First-principles data

When monoclinic Ga4TiO8 (C2/m) is calculated with r2SCAN, the highest polar longitudinal optical phonon frequency is 805 cm-1. When orthorhombic Mg2InSbN4 (Pmn21) is calculated with r2SCAN + SOC, the number density of carriers of each sign without doping at 900 K is 4.9e+15 cm^-3. When conduction-band electrons in monoclinic CaAlTaO5 (C2/c) is calculated with r2SCAN + SOC, the S (900 K, doping 1e+18 cm⁻³) is -784 μV/K, the S (900 K, doping 1e+19 cm⁻³) is -586 μV/K, the S (900 K, doping 1e+20 cm⁻³) is -388 μV/K and the S (900 K, doping 1e+21 cm⁻³) is -197 μV/K. When ErCrO3 (Pnma) (at 300 K) is calculated with r2SCAN+U, the lattice contribution to the thermal conductivity is 9.0 W/(m K), the monoisotopic lattice thermal conductivity is 9.0 W/(m K), the κph with boundary scattering for 100 nm grains is 4.9 W/(m K), the lattice heat diffusivity is 3.1 mm²/s, the isochoric heat capacity Cv is 2.92 MJ/(m³ K) and the heat-capacity-weighted anharmonic linewidth-to-frequency ratio in percent is 1.4.